## triclinic C3H3S2I [No. 2]
r2SCAN+D4 results
decomposition energy ΔEd (compound minus competing phases): 162 meV per atom

## orthorhombic CuTiSnS4 (copper titanium tin sulfide) [No. 74]
DFT-r2SCAN results
cell volume per atom: 19.5 A^3/atom

## rhombohedral FeBr3 (iron bromide) [No. 167]
r2SCAN+U+rVV10 results
cell volume per atom: 25.4 A^3/atom

## cubic HfPdSb (hafnium palladium antimonide) [No. 216]
DFT-PBE results
cell volume per atom: 21.8 A^3/atom

## monoclinic Sr2Bi2O3S2 [No. 5]
DFT-r2SCAN results
density ρ: 6.16 g/cc
decomposition energy ΔEd (compound minus competing phases): 77 meV per atom
atomization energy per atom: 4.33 eV atom⁻¹

## monoclinic Lu7Cr5O18 (lutetium chromium oxide) [No. 14]
r2SCAN+U results
density ρ: 8.89 g/cc
decomposition energy ΔEd (compound minus competing phases): 37 meV per atom

## trigonal Ni-In compound Ni2In3 [No. 164]
DFT-r2SCAN results
magnetic moment: 0.00 μ_B/atom

## Li3Y3Sb4 [I-43d]
DFT-r2SCAN results
density ρ: 5.56 g/cc
decomposition energy ΔEd (compound minus competing phases): 290 meV per atom
atomization energy per atom: 3.58 eV atom⁻¹

## trigonal NaPbLaF6 (sodium lead lanthanum fluoride) [No. 143]
r2SCAN+rVV10 results
cell volume per atom: 14.2 A^3/atom

## Mg8O7(OH)2 [P-1]
r2SCAN+rVV10 results
bulk modulus B: 138 GPa

## ilmenite-type NaMgCl3
DFT-r2SCAN results
ΔHf: -2.13 eV atom⁻¹

## orthorhombic CsB2F7 [No. 44]
DFT-PBE results
magnetic moment: 0.00 μ_B/atom

## hexagonal BaCuAs (barium copper arsenide) [No. 187]
DFT-r2SCAN results
cell volume per atom: 25.1 A^3/atom

## La2GdNi6 [P-3m1]
DFT-r2SCAN results
shear modulus: 35.3 GPa
E: 96 GPa

## rhombohedral LiWO3 (lithium tungsten oxide) [No. 161]
DFT-r2SCAN results
magnetic moment: 0.00 μ_B/atom

## monoclinic Fe2Se3 (iron selenide) [No. 9]
DFT-r2SCAN results
density ρ: 4.74 g/cc
atomization energy per atom: 3.70 eV atom⁻¹